Calculated properties

We ran GGA-PBEsol on tetragonal Ga2 In1 N5 Y2 (space group #107) and found that its volume per atom is 12 Å³/atom. We ran SOGGA on cubic Mn3 Mo1 Te4 (space group #215) (remark: doubtful) and found that its volume per atom is 24 Å³/atom.